formula	case	method	remark	result
amorphous InGaZnO4 (cooled at 3 K/ps)	In atom (bonded to 5 O at 2.06 to 2.31 Å) (the higher in coupling of 2 such), defect-free, quenched sample 5	HSE06 on r2SCAN geometries	such values missed their lab check, which had only other elements; a learned potential made the glass	quadrupole coupling C_Q of ¹¹⁵In 338 MHz
amorphous In-Ga-O with In:Ga = 1:1	In atom (bonded to 5 O and 1 H; to 6 O without the defect; 2.09 Å from the defect) at an O vacancy holding one H (charge -1; as H on metal; the missing O was bonded to 1 In and 2 Ga; nearest metals In at 1.5 Å, Ga at 1.7 Å, Ga at 2.7 Å, Ga at 3.5 Å and In at 3.7 Å)	DFT-r2SCAN	such values missed their lab check, which had only other elements; a learned potential made the glass; metals trap two of the electrons, and in HSE06 such forms are almost never as stable as charge +1	quadrupole coupling C_Q of ¹¹⁵In 215 MHz; field-gradient asymmetry η 0.55
a-InGaZnO (In:Ga:Zn = 3:1:2)	In atom (bonded to 6 O; 2.89 Å from the defect) at interstitial H (charge -1; as a hydroxyl; nearest metals Zn at 2.5 Å, Ga at 2.9 Å, In at 2.9 Å, Ga at 2.9 Å and In at 3.0 Å)	DFT-r2SCAN	such values missed their lab check, which had only other elements; a learned potential made the glass; it may ionize in a larger cell; metals trap two of the electrons, and in HSE06 such forms are almost never as stable as charge +1	quadrupole coupling C_Q of ¹¹⁵In -115 MHz; field-gradient asymmetry η 0.80
a-InGaZnO (In:Ga:Zn = 2:1:1)	In atom (bonded to 5 O at 2.08 to 2.33 Å), defect-free quenched configuration #5	r2SCAN with semicore states	such values missed their lab check, which had only other elements; a learned potential made the glass; the sign means little, as η is near 1	quadrupole coupling C_Q of ¹¹⁵In 155 MHz
a-InGaZnO (In:Ga:Zn = 3:1:1)	In atom (bonded to 5 O at 2.07 to 2.20 Å), defect-free quenched configuration #2	HSE06 on r2SCAN geometries	such values missed their lab check, which had only other elements; a learned potential made the glass	quadrupole coupling C_Q of ¹¹⁵In 272 MHz